Task: estimate the r2SCAN meta-GGA result for LuO₉Ru₃ (space group P2₁/m).
Answer: atomic volume 11.3 Å3/atom